- TiNiPtAl in F-43m, no. 216: r²SCAN unscreened Drude plasma energy 3.98 eV, lowest plasmon frequency 17.27 eV, solar absorptance of an opaque sample 48 %, T_vis of a 10 nm film 26 %, mean imaginary part of the interband dielectric function from 800 to 2500 nm 29
- BaSnOTe in Pnma, no. 62: r2SCAN+rVV10 shifted to the HSE06 gap n∞ 3.05, clamped-ion dielectric permittivity ε(∞) 9.30, n(589 nm) 4.08, double refraction at long wavelengths 0.881, Δn at 589 nm 2.355, photon energy at which the direct absorption coefficient reaches 1 μm⁻¹ 1.59 eV
- SrCuTeO5 in C2/c: r2SCAN+U Cu 3d orbital occupancy per atom 9.2, DOS-weighted average of E − E_VBM over occupied Cu 3d states -3.36 eV, Te 5s orbital occupancy per atom 0.7, DOS-weighted average of E − E_VBM over occupied Te 5s states -9.73 eV, Te 5p orbital occupancy per atom 1.2, DOS-weighted average of E − E_VBM over occupied Te 5p states -5.58 eV
- BaPd2Bi2 in P21/m: r2SCAN+rVV10 Ba 5d partial density of states at the Fermi level per eV per Ba atom 0.45, Pd 4d partial density of states at the Fermi level per eV per Pd atom 0.30, Bi 6s partial density of states at the Fermi level per eV per Bi atom 0.040, Bi 6p partial density of states at the Fermi level per eV per Bi atom 0.56
- HfCrFeAl in F-43m, no. 216: r2SCAN shifted to the HSE06 gap n∞ 4.36, clamped-ion dielectric permittivity ε(∞) 19.0, n(589 nm) 6.30, photon energy at which the direct absorption coefficient reaches 1 μm⁻¹ 1.70 eV, calculated absorption onset relative to the band gap 0.47 eV, photon energy at which the direct absorption coefficient reaches 10 μm⁻¹ 2.07 eV
- C₂₀H₂₀S₂ in P-1, no. 2: r2SCAN+rVV10 bulk modulus K 12 GPa
- Ta₃Rh₄In in Pmma, no. 51: r²SCAN mean Ta Bader volume 13.8 Å³, mean Rh Bader volume 17.6 Å³, mean In Bader volume 15.1 Å³
- Ca₂Pt₂In in Immm, no. 71: r²SCAN wavelength of the reflectance dip 450 nm, R_min at the reflectivity dip 36 %
- Ag3Te in I4/mmm: r²SCAN average Ag Bader charge 0.11 e, average Te Bader charge -0.34 e
- C21H16O3 in P21: HSE calculated minimum vertical gap between the valence and conduction bands 3.52 eV, calculated energy gap including spin-orbit interaction 3.52 eV
- Cs₂TcBr₅Cl in I4mm, no. 107: r2SCAN+rVV10 energy above hull (E_hull) 2 meV atom⁻¹, cohesive energy (E_coh) 3.32 eV/atom, mass per unit volume 4.50 g/cc
- TlNpTaO₆ in Imma, no. 74: r2SCAN+U energy above hull (E_hull) 58 meV atom⁻¹, mass per unit volume 7.72 g/cc
- Ce₂TaMoN₆ in P2₁/c, no. 14: r²SCAN cell volume per atom 12 Å³/atom
- Ag₂CuCoO₄ in P2/m, no. 10: HSE magnitude of the largest Cu magnetic moment within atomic spheres 1.06 Bohr magnetons, magnitude of the largest O magnetic moment within atomic spheres 0.28 Bohr magnetons
- Th2AmO6 in P-3m1: r²SCAN magnitude of the Am spin magnetic moment with spin-orbit coupling 4.47 Bohr magnetons
- Y6Se5S in C2/m: HSE calculated band gap 0.0 eV